Computed values

* GaCu2Y2 (Cmmm): BEEF-vdW density of states within about 0.2 eV of the Fermi level 0.729 states/eV per atom
* CoGe2 (cobalt digermanide) (C2/m), +3% biaxial strain parallel to (001): HISS density of states within about 0.2 eV of the Fermi level 0.348 states/eV per atom
* Mn6O (P-31m), under uniaxial strain of -0.75% in the [11-20] direction: r2SCAN density of states within about 0.2 eV of the Fermi level 1.037 states/eV per atom, energy relative to the unstrained cell 0.537 meV/atom, uniaxial stress, positive in tension -2.193 GPa
* Mn2LaSr2O7 (I4mm), spin-polarized, FM: SOGGA11 (remark: doubtful: it includes the strain energy of another functional's geometry) formation energy -2.08 eV/atom
* Pt4ZrS7Se3 (P3m1), +1.6% biaxial strain parallel to (0001): HSE06 computed smallest direct gap 1.020 eV
* Sc2InS (R-3m): HSEsol density of states within about 0.2 eV of the Fermi level 0.374 states/eV per atom, mean Fermi velocity 4.798 10⁵ m/s, shear modulus (Hill average) 51.91 GPa, Young's modulus (Hill average) 130.0 GPa, elastic constant C11 151.7 GPa, elastic constant C12 34.27 GPa
* Sn2ZnBeAs4 (I-4): r2SCAN electron effective mass 0.06 m_e
* HgCuLiSiS4 (I-4): r2SCAN formation energy -0.75 eV/atom
* Pd11Mn (Immm), spin-polarized, FM: LDA density of states within about 0.4 eV of the Fermi level 1.478 states/eV per atom, spin polarisation near the Fermi level 11.30 %, largest spin moment on one atom 3.619 μB
* Sr2CuSb (Fm-3m), on the lattice of Sr2AuSb: r2SCAN computed smallest direct gap 0.699 eV
* Bi4Au3AgO8 (R-3m): r²SCAN+D3(BJ) electron effective mass 0.44 m_e
* Ag2MgGeTe4 (P1): r2SCAN formation energy -0.32 eV/atom